Crystal; Symmetry; Functional; Heat of formation [eV atom⁻¹]; measured
Hf3Fe8Zn; R3m; DFT (r2SCAN); -0.2; -
Ca₄Cu₃Ga; Pmm2; r2SCAN+rVV10; -0.2; -
Tb₂SeS₂; Pnma; HSEsol; -2.3; -
Ba₃Sn₂O₇; I4/mmm; hybrid DFT (HSE06); -2.3; -
Li₃Al₂; R-3m; DFT (r2SCAN); -0.2; -
Dy₃BiO₄Cl₄; Amm2; r2SCAN+rVV10; -3.0; -
Fe3GaSi2; P-3m1; DFT (r2SCAN); -0.1; -
CuGa₂AsS₂; I-4m2; r2SCAN+rVV10; -0.6; -
DyInO₃; Pnma; r2SCAN+rVV10; -2.9; -
Zr₆NiBi₂; P-62m; DFT (r2SCAN); -0.4; -
ZnSnSbAs; Cc; r2SCAN+rVV10; -0.2; -
Hg3Br2; Fdd2; r2SCAN+D4; -0.3; -
TaSb₃O₇; P-1; r2SCAN+rVV10; -1.9; -
Suzuki-type Li6MgBr8; Fm-3m; hybrid DFT (HSE06); -1.7; -
Lu2ZnN; Cmcm; DFT (r2SCAN); -1.1; -
YTlSn; Cmcm; r2SCAN+rVV10; -0.5; -
ordered Hf₀.₅Zr₀.₅Pt₃; P6₃/mmc; DFT (r2SCAN); -1.1; -
Sc₃Se₄; R3m; vdW-DF-cx; -1.7; -
In₂S₃; R-3c; HSEsol; -0.7; In2S3 (I41/amd): formation enthalpy -355.6 kJ/mol (298 K)
RbBa₂P₅O₁₅; Pc; r2SCAN+rVV10; -2.7; -
Y₅Cu₂Bi; I4/mcm; DFT (r2SCAN); -0.4; -
chalcopyrite ZnSiP₂; I-42d; DFT (r2SCAN); -0.4; formation enthalpy -123.9 kJ/mol, or -0.321 eV/atom
In₄Bi₃As; Pm-3m; r2SCAN+rVV10; 0.0; -
BaSrAuSi₃; Cmme; DFT (r2SCAN); -0.7; -